{"formula": "CrGe₂Mo₅", "sg": "#115", "xc": "OFR2", "remark": "doubtful: it includes the strain energy of another functional's geometry", "Cr₃Ge–Mo₃Ge mixing energy (Pm-3n endmembers as reference) [meV per atom]": 32.7}